First-principles data

Within GGA-PBEsol, intermetallic Mn₂FeCo (112̄0) (space group R3m) (7.3 Å slab) (remark: doubtful) is found to have a work function φ of 4.14 eV.

The (0001) surface of Ag2CuAl2 (space group R-3m) (10.7 Å film) was studied in EV93 (remark: doubtful), where its work function φ equals 3.90 eV.